First-principles data

monoclinic IGZO (P2/m), vacancy–Al complex (V$_{O}$–Al$_{Zn}$), ordered cation arrangement, O site bonded to 3 In and 1 Zn at 2.12 Å on average, net magnetization 0 μB (q = +3), 1 μB (q = +2) by HSE06 hybrid DFT (remark: one charge is never the lowest (negative U); the pair isn't bound at some charges; such barriers missed their lab check, and real ones can be far lower) → classical hole trapping barrier from configuration-coordinate potential energy curves, defect charge +2 before capture 0.58 eV
α-quartz silica, Br incorporated on the O sublattice (Br$_{O}$), total magnetic moment 0 μB for q = +1 and 1 μB for q = 0 by HSE06 hybrid DFT (remark: such values missed their lab check) → E$_{rel}$ (q = +1, from the q = 0 geometry) 3.21 eV